DFT results

Compound	Symmetry	Method	Volume [Å³/atom]
WPtGe	Pnma	r2SCAN meta-GGA	15.2
Ta5C3As2	No. 166	GGA-PBEsol	13.3